DFT results

We ran DFT (r2SCAN) on Sc2CoZn in Cmcm and found that its shear modulus μ is 54.4 GPa, its modulus of elasticity is 135 GPa, its ν is 0.24, its volumetric mass density is 5.18 g/cm³, its bulk modulus (K) is 87.4 GPa and its universal anisotropy index (5G_V/G$_R$ + K$_V$/K$_R$ − 6) is 0.31. When Ca3Co2Cu2As4 in P-3m1 is calculated with DFT (r2SCAN), the Cu quadrupolar coupling constant C$_Q$ (absolute value) is 45.8 MHz and the highest nuclear quadrupole resonance frequency of copper is 22.9 MHz.